Computed values

Calculations on the aqueous cleavage of the Si-O bond of Si(CH2SiH3)(OH)2-OSiH3 (a cluster model of a low-k film or a silane's monolayer) by OH⁻ (3 additional explicit water molecules, 1 M etchant, associative mechanism) with r²SCAN-D4/SMD//B3LYP-D4 (remark: this method missed its lab check; the change with temperature is unreliable) yield a log10 of the Eyring rate constant per bond (s⁻¹) at 80 °C and 1 M etchant of 3.1.
Calculations on the P–O cleavage reaction of PH(O)(OCH2CH3)-OCH2CH3 with OH⁻ (solvent: water) (3 additional explicit water molecules, 1 M etchant, associative mechanism) with PBE0-D3(BJ)/SMD//B3LYP-D4 (remark: this method missed its lab check; the change with temperature is unreliable) yield a log10 of the Eyring rate constant per bond (s⁻¹) at 80 °C and 1 M etchant of 0.8.
With LC-ωPBE-D3(BJ)/SMD//B3LYP-D4, we obtain for the aqueous cleavage of the Ga-O bond of GaF2(H2O)-OGa(OH)2(H2O) (a cluster model of Ga2O3) by acid hydrolysis with H3O⁺ (3 further explicit waters, etchant at 1 mol/L, hydrolysis) (remark: this method missed its lab check; the change with temperature is unreliable; the metal has fewer neighbors than in many solids, so may react far more easily than its film; the metal may hold too few waters; ωB97M-V's barriers on metals are below measured ones; forms with a further bridge, which can be much lower, were left out) a log10 of the Eyring rate constant per bond (s⁻¹) at 80 °C and 1 M etchant of 7.2 and a log10 of the Eyring rate constant per bond (s⁻¹) at 160 °C and 1 M etchant of 6.4.
Calculations on HCl attack on a Zr(OH)2F-OZr(OH)3 cluster representing ZrO2 with Zr–O bond rupture in aqueous medium (microsolvated by 3 additional H2O, c(preassociated etchant) = 1 mol/L, entering ligand first adds to the metal center) with ωB97M-V/C-PCM//B3LYP-D4 (remark: this method missed its lab check; the change with temperature is unreliable; the metal has fewer neighbors than in many solids, so may react far more easily than its film; the metal may hold too few waters; ωB97M-V's barriers on metals are below measured ones; forms with a further bridge, which can be much lower, were left out) yield a log10 of the per-bond transition state theory rate in s⁻¹ at 80 °C with 1 M preformed etchant complex of 3.0.
Calculations on aqueous-phase scission by H3PO4 of the In–N linkage in the [In(OH)3–NH2]⁻ cluster representing InN in basic solution (3 additional explicit H₂O, etchant at 1 mol L⁻¹, path starting with binding of the new group at the metal center) with LC-ωPBE-D3(BJ)/SMD//B3LYP-D4 (remark: this method missed its lab check; the change with temperature is unreliable; the metal has fewer neighbors than in many solids, so may react far more easily than its film; the metal may hold too few waters; ωB97M-V's barriers on metals are below measured ones) yield a log10 of the Eyring rate constant per bond (s⁻¹) at 80 °C and 1 M etchant of 5.4 and a log10 of the Eyring rate constant per bond (s⁻¹) at 160 °C and 1 M etchant of 6.9.
Calculations on the aqueous oxidation of the Ge-Si bond of GeH-Si at a corner of a ten-atom cage cut from silicon and capped with H, as on a (111) face, with Si elsewhere (a cluster model of SiGe) by HO2⁻ (3 further explicit waters, etchant at 1 mol/L, multistep oxidation) with r²SCAN-D4/SMD//B3LYP-D4 (remark: this method missed its lab check; the change with temperature is unreliable; ωB97M-V's barriers for Ge and SiGe are far above those from measured etch rates) yield a log10 of the Eyring rate constant per bond (s⁻¹) at 80 °C and 1 M etchant of 5.3.
Calculations on the Si–N bond-breaking reaction between HF and Si(NH2)2F-NH2 (silicon nitride in the cluster approximation) under aqueous conditions (3 additional explicit water molecules, 1 M etchant, associative mechanism) with LC-ωPBE-D3(BJ)/SMD//B3LYP-D4 (remark: this method missed its lab check; the change with temperature is unreliable; ωB97M-V's Si-N barriers are far below those from measured etch rates) yield a log10 of the Eyring rate constant per bond (s⁻¹) at 80 °C and 1 M etchant of 8.5.
Calculations on the aqueous SiF3-OSi(OH)3 + H2PO4⁻ reaction (Si–O cleavage, SiO2 cluster model) (3 additional explicit water molecules, 1 M etchant, associative mechanism) with LC-ωPBE-D3(BJ)/SMD//B3LYP-D4 (remark: this method missed its lab check; the change with temperature is unreliable) yield a log10 of the Eyring rate constant per bond (s⁻¹) at 80 °C and 1 M etchant of 7.3 and a log10 of the Eyring rate constant per bond (s⁻¹) at 160 °C and 1 M etchant of 8.3.
With ωB97M-V/C-PCM//B3LYP-D4, we obtain for F⁻-assisted hydrolysis of the Si–N bond in the silicon nitride cluster model Si(NH2)2(OH)-NHSiH3 in aqueous solution (3 additional explicit water molecules, 1 M etchant, associative mechanism) (remark: this method missed its lab check; the change with temperature is unreliable; ωB97M-V's Si-N barriers are far below those from measured etch rates) a log10 of the Eyring rate constant per bond (s⁻¹) at 80 °C and 1 M etchant of -0.7.
Calculations on Si-H oxidation of SiH2F-H by H2O2(aq) (microsolvated by 3 additional H2O, c(etchant) = 1 mol/L, oxidation in multiple steps) with LC-ωPBE-D3(BJ)/SMD//B3LYP-D4 (remark: this method missed its lab check; the change with temperature is unreliable) yield a log10 of the Eyring rate constant per bond (s⁻¹) at 80 °C and 1 M etchant of -6.1.
Calculations on the aqueous cleavage of the Si-C bond of Si(OH)3-C≡CH (a cluster model of a low-k film, as made or after a plasma) by acid hydrolysis with H3O⁺ (3 additional explicit water molecules, 1 M etchant, associative mechanism) with r²SCAN-D4/SMD//B3LYP-D4 (remark: this method missed its lab check; the change with temperature is unreliable; probably too high, as the hydronium must stay beside the bond) yield a log10 of the Eyring rate constant per bond (s⁻¹) at 80 °C and 1 M etchant of -7.8 and a log10 of the Eyring rate constant per bond (s⁻¹) at 160 °C and 1 M etchant of -5.9.
With DLPNO-CCSD(T)/CBS//B3LYP-D4 plus ωB97M-V/SMD solvation, we obtain for the aqueous cleavage of the Si-C bond of Si(OH)3-CH2NH2 (a cluster model of a low-k film, as made or after a plasma) by HF2⁻ (3 further explicit waters, etchant at 1 mol/L, associative path) (remark: this method missed its lab check; the change with temperature is unreliable; B3LYP-D4 and ωB97M-V disagree, so the saddle may be misplaced) a log10 of the Eyring rate constant per bond (s⁻¹) at 80 °C and 1 M etchant of -2.7.